Computed values

formula  symmetry  method  result
MgCrB$_{4}$  P6/mmm  r2SCAN  zz component of the Mg electric-field-gradient tensor in its principal axis system -0.14 ×10²¹ V/m²; asymmetry parameter η of the Mg EFG tensor 0.42; magnitude of the Mg quadrupole coupling constant 0.691 MHz; position of the highest-frequency peak in the magnesium NQR spectrum 0.201 MHz; zz component of the Cr electric-field-gradient tensor in its principal axis system -2.03 ×10²¹ V/m²; asymmetry parameter η of the Cr EFG tensor 0.35
KLiMnBr$_{4}$  P2$_{1}$/m  r²SCAN+U+rVV10  volume per atom 29.2 Å³ per atom
TlMo$_{2}$O$_{2}$Cl$_{7}$  P$\bar{1}$  r²SCAN+U+rVV10 shifted to the HSE06 gap  zero-frequency electronic refractive index 2.09; electronic dielectric constant 4.38; RI at 589 nm 2.19; birefringence Δn at long wavelengths 0.025; refractive-index anisotropy at 589 nm 0.034; energy at which direct absorption first reaches 1 per micrometre 2.90 eV
Sc$_{4}$CoPt$_{2}$  R$\bar{3}$m  r2SCAN  K$_{0}$ 111 GPa
Y$_{2}$Ti$_{4}$Ga$_{3}$N$_{3}$  C2/c  r2SCAN  plasma frequency 2.52 eV; Fermi velocity v$_{F}$ (rms) 2.71 ×10⁵ m/s; resistivity–mean free path product (ρλ) 22.3 ×10⁻¹⁶ Ω m²; lowest plasma frequency ω$_{p}$ 1.61 eV; largest principal value of ω$_{p}$ 3.07 eV; best-axis ρλ 15.9 ×10⁻¹⁶ Ω m²
Li$_{3}$Fe(CO$_{3}$)(PO$_{4}$)  P2$_{1}$/m  r²SCAN+U  energy above the convex hull 51 meV atom⁻¹; ρ 2.90 g/cc
Na$_{2}$LiAs  P6$_{3}$/mmc  r2SCAN  theoretical band-gap energy 1.04 eV
Rb$_{3}$Fe$_{2}$Cl$_{8}$  C2/m  r²SCAN+U+rVV10  formation energy from the elements -1.66 eV atom⁻¹
Y(NH$_{3}$)(BH$_{4}$)$_{3}$  Cmc2$_{1}$  r²SCAN+rVV10  formation energy from the elements -0.36 eV atom⁻¹
Ca2AgGa  Fm-3m  r2SCAN  PDOS(E$_{F}$) of calcium 3d orbitals per eV per atom of Ca 0.42; PDOS(E$_{F}$) of silver 4d orbitals per eV per atom of Ag 0.071; PDOS(E$_{F}$) of gallium 4s orbitals per eV per atom of Ga 0.014; PDOS(E$_{F}$) of gallium 4p orbitals per eV per atom of Ga 1.16
Y$_{2}$Sc$_{6}$Zr  P6/mmm  r2SCAN  plasma frequency 2.10 eV; Fermi velocity v$_{F}$ (rms) 1.90 ×10⁵ m/s; resistivity–mean free path product (ρλ) 22.6 ×10⁻¹⁶ Ω m²; lowest plasma frequency ω$_{p}$ 1.31 eV; largest principal value of ω$_{p}$ 3.14 eV; best-axis ρλ 10.7 ×10⁻¹⁶ Ω m²
ZrCr$_{2}$CP  Cmcm  r2SCAN  theoretical band-gap energy 0.00 eV